First-principles data

Q: What does harmonic transition-state theory on r²SCAN+rVV10//rev-vdW-DF2 give for CH3NCH* → CH3N* + CH* on Al-terminated Al3Ti(110) (remark: the same calculation in rev-vdW-DF2 missed its lab check on barriers)?
A: The log10(k_f/s⁻¹) at 200 °C is 8.3, the log10(k_f/s⁻¹) at 300 °C is 9.2, the log10(k_f/s⁻¹) at 400 °C is 9.8 and the log₁₀(k_−1/s⁻¹), reverse step, per site with θ = 1 for each reacting adsorbate, T = 300 °C is -1.3.

Task: estimate the r²SCAN+rVV10 result for the removal of one surface atom as PtBr4(g) on bare Pt(111) following bromine adsorption, 11.2 × 10¹⁴ cm⁻² Br added (0.80 nm² cell) (remark: not checked against measurements; a rebuilt layer, which a real surface needn't reach; an upper bound; r2SCAN+rVV10's magnetism here may be an artefact).
Answer: removal energy at the easiest site found, with any ligands taken from the surface 3.25 eV

Q: What does r2SCAN give for an O atom (bonded to 3 In; 3.89 Å from the defect) at interstitial H (charge +1; as a hydroxyl; nearest metals Ga at 2.4 Å, In at 2.7 Å, In at 2.8 Å, Ga at 2.9 Å and Zn at 3.0 Å) in non-crystalline In–Ga–Zn oxide with [In]:[Ga]:[Zn] = 2:1:1 (remark: such values missed their lab check; a learned potential made the glass)?
A: The C_Q(¹⁷O) is 4.79 MHz and the electric-field-gradient (EFG) asymmetry η is 0.45.

Task: estimate the RPBE//rev-vdW-DF2 result for Co(CO)3 adsorbed on Al/Co-terminated CoAl(110) (remark: the same calculation in rev-vdW-DF2 missed its lab check).
Answer: energy of formation from Co(s), CH4(g), H2O(g) and H2(g) 4.53 eV

Task: estimate the optB88-vdW//r²SCAN+rVV10 result for the reaction Si(nPr)(OMe)3 → C6H15O3Si* + H* (by C-H scission, with the H going to the surface's N; Si(nPr)(OMe)3 = trimethoxy(propyl)silane) on clean TiN(100) surface (1.16 nm² cell) (remark: not checked against measurements).
Answer: reaction energy before product desorption, relative to the separated reactants -0.81 eV

Q: What does r²SCAN+rVV10 give for a shorted capacitor of polar (Pca21) Hf0.5Zr0.5O2 (111) between Ru(0001) electrodes (6 cation planes thick, ordered alloy, hcp Ru strained to fit the film, abrupt single-domain model, polarization counted from cubic fluorite, polarized from bottom to top, with one O vacancy just under cation plane 6 from the bottom (by its place in the cubic fluorite), on a site that is threefold in the bulk, one per 45 Å², neutral cell) (remark: not checked against measurements)?
A: The uncorrected vacancy formation energy referenced to O2 at 0 K is 5.17 eV, the Bader electron transfer from the defect to the bottom electrode atoms is 0.09 and the defect-induced Bader electron gain of the top electrode's own atoms is 0.51.

Q: What does LAK on r²SCAN geometries give for an O atom (bonded to 2 In and 2 Zn at 1.95 to 2.27 Å) in a-InGaZnO4 (cooling rate 270 K/ps) (defect-free, quenched sample 2) (remark: such values missed their lab check; a learned potential made the glass)?
A: The C_Q(¹⁷O) is 2.33 MHz.

Q: What does r2SCAN give for a substitutional N atom in α-Ge (in its lowest form at each charge) (remark: one charge would lose its carrier to a band)?
A: The (+/0) defect level above the top of the valence band is -0.02 eV, the pressure coefficient of ε(+1/0) − E_V is 11 meV/GPa and the linear pressure coefficient of E_CBM − ε(+1/0) is 35 meV/GPa.

Task: estimate the r²SCAN+rVV10 result for atomic S adsorbed on bare CoSi2(111), ending in a Si-Co-Si trilayer (coverage 0.91 per nm²) (remark: a bond of the surface opens).
Answer: deformation energy of the substrate 0.60 eV, interaction energy of the deformed adsorbate and surface -5.51 eV, ΔE_c,nl on adsorption (nonlocal dispersion term) -0.22 eV, adsorption-induced change in zero-point energy 0.04 eV and harmonic wavenumber of the highest-frequency adsorbate mode 369 cm-1

Task: estimate the PBEsol result for polar o-phase HfO2 with Si replacing 12.5% of the cations plane by plane, in adjacent cation planes normal to its a axis (stress-free, Hf28Si4O64 cell, lowest unconstrained path found for polarization reversal in 32 formula units) (remark: not checked against measurements; the saddle is unconfirmed).
Answer: polarization reversal barrier 36.9 meV per formula unit

Task: estimate the B2GP-PLYP-D3(BJ)//ωB97X-D3(BJ) result for the gas-phase electron-impact dissociative ionization e + MoCl(CO)2 → Mo(CO)2⁺ + Cl + 2e (remark: not checked against measurements; a ground state's spin is unsure).
Answer: thermodynamic threshold energy at 0 K 11.29 eV

Q: What does optB88-vdW//r²SCAN+rVV10 give for MoCl5 adsorbed on a full inhibitor layer of butanethiol (bound by BuSH → C4H9* + S* + ½ H2; 2.7 per nm²) on clean W(110) (1.48 nm² cell) (remark: not checked against measurements; the inhibitors move aside, over an unknown barrier)?
A: The energy of molecular adsorption, with negative values meaning bound is -4.42 eV.

Task: estimate the r2SCAN result for an O atom (bonded to 2 In and 2 Ga at 1.87 to 2.64 Å) in amorphous InGaO_x (In/Ga = 3/1) (defect-free, quenched sample 2) (remark: such values missed their lab check; a learned potential made the glass).
Answer: C_Q(¹⁷O) 3.83 MHz and electric-field-gradient (EFG) asymmetry η 0.54

Task: estimate the transition-state theory with Eckart tunneling on r²SCAN-D4//ωB97X-D3(BJ) result for the gas-phase protolysis Ir(acac)(CO)2 + HN(CH3)2 → Ir(N(CH3)2)(CO)2 + Hacac (Hacac: acetylacetone (enol), acac: acetylacetonate) (remark: the same calculation in ωB97M-V missed its lab check on rates; a lower saddle may exist).
Answer: log₁₀[k_∞(100 °C)/(cm³ molec⁻¹ s⁻¹)] -26.3, log₁₀[k_∞(200 °C)/(cm³ molec⁻¹ s⁻¹)] -23.9, log₁₀[k_∞(300 °C)/(cm³ molec⁻¹ s⁻¹)] -22.2 and log₁₀[k_∞(400 °C)/(cm³ molec⁻¹ s⁻¹)] -21.1

Task: estimate the HSE06-D3(BJ) on r²SCAN+rVV10 geometries result for a single helium atom on a pristine suspended single-layer 1H-WS2 membrane (at the transition state for passing through).
Answer: calculated Γ-point band gap (81-atom sheet supercell) 1.32 eV

Task: estimate the ωB97X-D3(BJ) result for gaseous SeMe(NCO)⁻ (doublet, anion of: (isocyanato)(methyl)selenium).
Answer: q_Hirshfeld(Se) -0.17 e, Hirshfeld charge of the methyl ligand -0.09 e, Hirshfeld charge on the isocyanato ligand -0.74 e, Hirshfeld N_α − N_β for the Se atom 0.74, Hirshfeld spin population of the methyl group 0.05 and Hirshfeld spin population on the isocyanato ligand 0.21

Task: estimate the ωB97M-V//ωB97X-D3(BJ) result for the gas-phase dissociative ionization e⁻ + AcOtBu → OtBu + CH3CO⁺ + 2 e⁻ (parent molecule: tert-butyl acetate).
Answer: thermodynamic threshold energy at 0 K 11.10 eV

Task: estimate the r2SCAN result for cleavage through a sheet of La on Al sites in the (111) plane of Al in Fm-3m (3.63 La per nm² or 1 per 4 primitive cells of the plane, neutral cell, cut between atomic planes 2.30 Å apart) (remark: the guests by themselves already part the crystal).
Answer: rigid-body separation energy E_sep at a crack opening of 0.25 Å 0.081 J/m2, rigid-body separation energy E_sep at a crack opening of 0.45 Å 0.214 J/m2, rigid-body separation energy E_sep at a crack opening of 0.65 Å 0.366 J/m2, rigid-body separation energy E_sep at a crack opening of 0.9 Å 0.552 J/m2, rigid-body separation energy E_sep at a crack opening of 1.4 Å 0.866 J/m2 and rigid-body separation energy E_sep at a crack opening of 2.2 Å 1.193 J/m2

Task: estimate the scalar-relativistic CCSD(T) result for an isolated pair of neutral C and Re atoms (lowest electronic state found, head-on collision, by centre-of-mass energy) (remark: not checked against measurements).
Answer: closest-approach distance at 300 eV 0.641 angstrom, closest-approach distance at 1000 eV 0.4406 angstrom and closest-approach distance at 3000 eV 0.2932 angstrom

Task: estimate the harmonic transition-state theory on RPBE//rev-vdW-DF2 result for cleavage of hydrogen from surface-bound SiH2F2, with SiHF2 and H both staying adsorbed, on C54-TiSi2(111) terminated by silicon (remark: the path may rise further; only an estimate, as no saddle converged; the reactant is unbound in this method, so this means little).
Answer: log10(k_f/s⁻¹) at 200 °C 11.6, log10(k_f/s⁻¹) at 300 °C 11.7 and log10(k_f/s⁻¹) at 400 °C 11.8

Q: What does DD-RSH-CAM give for Y on Sc's site in ScAl7N8 in Cm (an ordered alloy)?
A: The (2+/+) defect level above the top of the valence band is 0.33 eV, the (2+/+) defect level below the bottom of the conduction band is 5.68 eV, the (+/0) defect level above the top of the valence band is 1.06 eV and the (+/0) defect level below the bottom of the conduction band is 4.96 eV.

Q: What does r²SCAN+rVV10 give for manganese-doped HfO2, monoclinic P21/c polymorph, 6.25% cation-site substitution, 3.12% of O sites vacant as compensation (stress-free, one quasi-random Hf30Mn2O62 cell) (remark: not checked against measurements)?
A: The bulk modulus (Voigt–Reuss–Hill average) is 210 GPa and the G_H is 97 GPa.

Task: estimate the ωB97M-V/SMD//B3LYP-D4 result for the first intermediate in the aqueous cleavage of the Si-O bond of Si(OSiH3)2Cl-OSiH3 (a cluster model of SiO2) by water (3 further explicit waters, in pure water, associative path; at this point: adduct).
Answer: Si–O(leaving group) Wiberg bond index 0.73, intrinsic atomic orbital partial charge on the central silicon atom 1.80 e and partial charge on the leaving oxygen from intrinsic atomic orbital analysis -1.01 e

Task: estimate the rev-vdW-DF2 result for the elementary step CH2CHCHCH2O* + * → CH2CHCHCHO* + H* on Ir(211).
Answer: C-H separation at the saddle point for the dissociating bond 1.48 angstrom, magnitude of the TS imaginary frequency with the slab atoms held fixed 855 cm-1, q_Bader(ads) at the TS -0.43 e and zero-point energy correction to the forward activation energy -0.17 eV